the gas-phase dissociative electron attachment e⁻ + CoCl(tmeda) → Co(tmeda) + Cl⁻, tmeda: tetramethylethylenediamine | PBE0-D3(BJ)//ωB97X-D3(BJ) (remark: not checked against measurements; a ground state's spin is unsure) | thermochemical threshold energy at 0 K: 1.53 eV
the reaction CoH(PF3)2* → CoH(PF3)* + PF3* on Al/Co-terminated CoAl(110) | RPBE//rev-vdW-DF2 (remark: this method puts whole depositions too far uphill; a ligand is bound by another atom than usual; the program warned about an electronic state) | reaction energy (each species adsorbed separately): -0.50 eV
α-cristobalite SiO2(101) with a single-silanol density of 4.9 nm⁻², band of the O-H stretch of hydrogen-bonded OH bonded to Si (the lower in wavenumber of 2 such; one mode per cell) at the reacting site after the step O-SiH3* + H2O → O-SiH2(OH)* + H2 (earlier: SiH3(NiPr2) binds at O-H and loses NiPr2 as HNiPr2), 1.6 nm² cell | rev-vdW-DF2 (remark: not checked against measurements; the product may have lower forms) | infrared intensity (per cell, field normal to the surface): 130 km/mol
N-adsorbed γ-TiAl(110), Al-terminated, 1.37 nm² cell | optB88-vdW//rev-vdW-DF2 (remark: not checked against measurements; the surface itself rearranges; lies above a mixture of thinner and denser layers in rev-vdW-DF2) | mean formation energy per adsorbate (6.6 per nm², against N2(g)): -1.86 eV | mean formation energy per adsorbate (8.8 per nm², against N2(g)): -1.76 eV
the gas-phase dissociation Ge(OH)(OiPr)⁻ → Ge(OH)⁻ + OiPr | ωB97M-V//ωB97X-D3(BJ) (remark: not checked against measurements) | dissociation energy at 0 K: 3.63 eV
Si–Si scission by HF(aq) at SiHF-Si in a Si(100) cluster model (edge site, H-terminated Si10 cage), 3 further explicit waters, etchant at 1 mol/L, associative path | ωB97M-V/SMD//B3LYP-D4 (remark: this method missed its lab check) | electronic energy of the product complex relative to the separated reactants: -109.1 kJ/mol
second intermediate in the aqueous cleavage of the Ge-N bond of Ge(OH)3-NHGeH3 (a cluster model of germanium oxynitride) by acid hydrolysis with H3O⁺, 3 further explicit waters, etchant at 1 mol/L, associative path; at this point: adduct | B3LYP-D4/C-PCM | Ge-N distance (bond to the leaving group): 2.051 Å
Ni_3 on H-terminated Si(100)-(2×1), one H per dimer atom, lowest form found, including any reaction with the surface | DFT-PBEsol (remark: the same calculation in r2SCAN+rVV10 missed its lab check; an atom lies within the surface; it reacts with the surface, and a lower structure may well be missing) | binding energy per atom against isolated adatoms (positive if bound): -0.07 eV | energy per atom relative to the bulk metal: 0.45 eV | binding energy per atom against free atoms (positive if bound): 5.00 eV
monoclinic zirconia (space group P21/c, no. 14), interstitial Zr, charge +3, spin 1/2, about C1 symmetry | hybrid DFT (HSE06) | net spin on all the O atoms: 0.23 electrons | net spin on all the Zr atoms: 0.77 electrons
oxygen vacancy (V_O) in low-density amorphous InGaZnO4 (ρ = 4.75 g/cm³), mean over samples | DD-PBE0 + transition-state theory with r²SCAN prefactors (remark: a learned potential made the glass; not checked against measurements) | log10 of the defect's diffusivity in cm²/s (charge +2, at 100 °C): -24.0 | log10 of the defect's diffusivity in cm²/s (charge +2, at 200 °C): -19.2 | log10 of the defect's diffusivity in cm²/s (charge +2, at 300 °C): -16.1 | log10 of the defect's diffusivity in cm²/s (charge +2, at 400 °C): -13.9
gas-phase ion-pair formation e⁻ + iBu → iPr⁺ + CH2⁻ + e⁻, parent molecule: isobutyl radical | PBE0-D3(BJ)//ωB97X-D3(BJ) (remark: not checked against measurements) | thermochemical threshold energy at 0 K: 10.84 eV
N on O's site in amorphous Ga-Zn oxide (Ga:Zn = 1:5), at an O site originally bonded to Zn at 1.82 Å, Zn at 2.05 Å, Zn at 2.12 Å, Zn at 2.18 Å, Fermi level at the conduction band minimum, against ½N2 and ½O2 | HSE06 (relaxed in HSE06) (remark: a learned potential made the glass; not checked against measurements, and a related check on crystals missed; one site in one model) | formation energy (charge +1): 6.04 eV | formation energy (charge 0): 4.46 eV | formation energy (charge -1): 3.44 eV